Calculated properties

VASP (PBE-D3) run on zeolitic SiO2 (IZA code LAU) under 3 bar at 245 K, Kr alone finished: barrier to molecular transport through the crystal = 6.66 RT, decimal logarithm of the adsorption Henry coefficient in mmol·g⁻¹·bar⁻¹ = 1.92
Our DFT code (rVV10) run on zeolitic SiGeO4 (IZA code LAU) under 3 bar at 258 K, Kr alone finished: barrier to molecular transport through the crystal = 5.11 RT, decimal logarithm of the adsorption Henry coefficient in mmol·g⁻¹·bar⁻¹ = 1.98